First-principles data

[r²SCAN+SOC] FeB-type ZrGe: calculated energy band gap = 0.00 eV; vs experiment: band gap = 0 eV (metallic, no gap)
[DFT-HSE06] Mn₃Ge in No. 166: calculated energy band gap = 0.00 eV; vs experiment: Mn3Ge (phase not stated): band gap = 0 eV (a metal, no gap)
[DFT-HSE06] Bi3CuSiSe7 in P63: calculated energy band gap = 1.93 eV
[HSE06+D3] SnGeS2Se2 in Cm, sheet, 4 layers: calculated energy band gap = 0.55 eV